| formula | space group | theory | result |
|---|---|---|---|
| tetragonal intermetallic Ti$_{6}$FeZn | I4/mmm, no. 139 | r2SCAN | bare Drude plasma energy 3.05 eV; smallest eigenvalue of the unscreened plasma frequency tensor 2.28 eV; lowest volume plasmon energy E$_{p}$ 16.55 eV; plasmonic figure of merit −ε′/ε″ at 633 nm 0.03; percentage of solar radiation absorbed by an opaque slab 40 %; VLT (10 nm film) 22 % |
| orthorhombic intermetallic LaRuGa$_{4}$ | Cmcm, no. 63 | r2SCAN | worst-axis resistivity scaling figure of merit ρ$_{0}$ × λ 40.4 ×10⁻¹⁶ Ω m² |
| tetragonal intermetallic Nb$_{2}$CrPd$_{9}$ | P4/mmm, no. 123 | r2SCAN | worst-axis resistivity scaling figure of merit ρ$_{0}$ × λ 66.1 ×10⁻¹⁶ Ω m²; current spin polarisation P 20 % |
| monoclinic Na$_{3}$Cd$_{2}$UO$_{6}$ (sodium cadmium uranium oxide) | C2/m, no. 12 | r2SCAN+U | magnetization M 0.08 μB/atom |
| monoclinic Ag$_{3}$Sb$_{3}$O$_{14}$P$_{2}$ | P2$_{1}$/c, no. 14 | r2SCAN shifted to the HSE06 gap | index of refraction at 4° to the a-axis for a wavelength of 589 nm 1.88; RI at 589 nm (along b) 1.91; refractive index at 589 nm nearly normal to the ab plane 1.92 |
| triclinic CaLa$_{2}$CrO$_{6}$ (calcium lanthanum chromium oxide) | P$\bar{1}$, no. 2 | r2SCAN+U | AFM ordering temperature (T$_{N}$) 5.3 K; T$_{ord}$ (mean field) 7.1 K; Weiss temperature θ$_{W}$ -4.0 K; bandwidth of the spin-wave dispersion 2.2 meV; maximum magnon velocity v$_{max}$ 1.1 km s⁻¹; smallest spin wave velocity 0.60 km s⁻¹ |
| monoclinic La$_{6}$AuS$_{5}$ (lanthanum gold sulfide) | C2/m, no. 12 | r2SCAN+rVV10 | σ$_{abs}$/V for a small spherical nanoparticle in water at λ = 400–700 nm 33 μm²/μm³; σ$_{abs}$/V for a small spherical nanoparticle in water at λ = 700–1350 nm 7.5 μm²/μm³ |
| hexagonal intermetallic GdAu$_{2}$Zn$_{3}$ | P6/mmm, no. 191 | r2SCAN | σ$_{abs}$/V for a small spherical nanoparticle in water at λ = 400–700 nm 23 μm²/μm³; σ$_{abs}$/V for a small spherical nanoparticle in water at λ = 700–1350 nm 4.6 μm²/μm³ |